First-principles data

crystal  symmetry  case  method  remark  result
Pb8Se3Te5  P2/m, #10  Sb dopant on a Te site (site 1 of 3), 1 in 10  DFT (r2SCAN)  doubtful  substitution energy 1.48 eV
Ti2Rh4Ni2B  I4/mmm, #139  Hf dopant on a Ti site, 1 in 8  hybrid DFT (HSE06)  -  electronic density of states near the Fermi level (within about 0.4 eV) 0.444 states/eV per atom
TiV2Ir  Ama2, #40  (110) slab, 7.8 Å film  DFT-PBEsol  -  γ_surf 3.16 J/m²
KS  P-62m  N substituting for S (site 1 of 2), 1 in 18  DFT (LDA)  -  computed largest E_g near the Fermi energy 0.630 eV; computed occupied-unoccupied gap 0.000 eV
YIr2P2  -  (100)-oriented film, about 8 Å thick (on the ordered crystal's own axes), with Pt for the outermost Ir  N12  -  workfunction 4.06 eV
Sr2CaZn9  C2/m, #12  neutral Zn-site vacancy (site 1 of 3), 36-atom cell, from the pure elements  DFT (r2SCAN)  -  defect formation energy 1.07 eV
MgGdAg  P-62m, #189  -  SevenNet-0 (machine-learned potential)  not the ground state  volume per atom 24.4 A^3/atom
Sc2SbSe  P-6m2  (11-20) surface, 7.9 Å film  DFT (r2SCAN)  -  workfunction 3.93 eV
Cu2Bi2O2SSe  P4mm, #99  2D form, 3 layers  MACE-MPA-0+D3(BJ) (machine-learned potential)  -  energy of cleavage 2.30 J/m²
In2Ga3Sb5  I-4m2, #119  neutral Ga-site vacancy (site 2 of 2), 30-atom cell  DFT (r2SCAN)  -  mean outward relaxation of the nearest neighbours around the defect -0.246 Å; largest displacement magnitude among host-lattice atoms 0.278 Å
Ti3Pd5  P4/mmm, #123  Cd dopant on a Pd site (next to 5 Pd and 5 Ti), 10% Cd  r2SCAN+SOC  -  electronic density of states near the Fermi level (within about 0.4 eV) 0.717 states/eV per atom
La4GaSn3  Pmm2, #25  Zn dopant on a Ga site, 1 in 4  DFT (r2SCAN)  -  cell parameter a 4.416 Å; unit-cell edge length b 4.792 Å; lattice parameter c 11.88 Å; mean distance between the dopant and its 2 nearest neighbours 2.836 Å; lattice volume change on a per-atom basis 0.076 %